{"compound": "4H-SiC", "system": "native silicon interstitial, 4H polytype, charge -1, spin 1/2, about C1 symmetry, nucleus: Si with 4 C at 1.82 to 1.91 Å and 1 Si at 2.48 Å, 2.48 Å from the atom with the most spin", "method": "hybrid DFT (HSE06)", "remark": "this charge is never the stable one; the isotropic part lacks core polarization", "²⁹Si principal hyperfine coupling constant (smallest in magnitude) [MHz]": -20.4, "²⁹Si principal hyperfine coupling constant (intermediate in magnitude) [MHz]": -20.7, "²⁹Si principal hyperfine coupling constant of largest magnitude [MHz]": -21.3}
{"compound": "Si", "system": "complex of indium at a substitutional site and indium at a substitutional site, charge -1, spin 1/2, about D3d symmetry, nucleus: Si with 4 Si at 2.34 to 2.36 Å, 5.83 Å from the atom with the most spin, mean of 6 alike", "method": "hybrid DFT (HSE06)", "remark": "the isotropic part lacks core polarization", "²⁹Si principal hyperfine coupling constant (smallest in magnitude) [MHz]": -10.8, "²⁹Si principal hyperfine coupling constant (intermediate in magnitude) [MHz]": -11.1, "²⁹Si principal hyperfine coupling constant of largest magnitude [MHz]": -16.2}